DFT results

Calculations on Ti2PS2 in R-3m with DFT (r2SCAN) yield a N(E) within ~0.4 eV of EF of 0.431 states/eV per atom.

With DFT (PBEsol), we obtain for Al3Ni2Ru2Ti in Cm (remark: doubtful: it relaxed to a cell whose proportions differ from the given one's by over 8%) a N(E) within ~0.4 eV of EF of 0.453 states/eV per atom.